First-principles data

[r2SCAN+rVV10] ZrTi2 in P6/mmm, (20-21) surface: vacuum work function = 3.33 eV
[r2SCAN] FeCo4Al in C2/m, neutral Co vacancy, Co-rich: E_form = 1.61 eV
[the study of adsorption in HSE06+D4 (starting from r2SCAN's structures)] wolframite NiWO4, (010) surface: HSE06-D4 adsorption energy of CO = -0.59 eV
[HSE06] Zn3ScGaO6 in R3m: Nv*K* (electrons, HSE06) = 1, smallest principal electron effective mass (HSE06) = 0.32 m_e, HSE06 electron effective mass along the heaviest direction = 0.46 m_e, minimum vertical separation between the two lowest conduction bands near the CBM (HSE06) = 1.31 eV, assured Nv*K* for electrons (HSE06) = 1, assured m*_DOS,e (HSE06) = 0.35 m_e